First-principles data

PET-OMAD-S (machine-learned potential) gives monoclinic ordered Ga0.25Sc0.75N (space group Pm, monoclinic) (remark: doubtful) a volume of 13 Å³ per atom.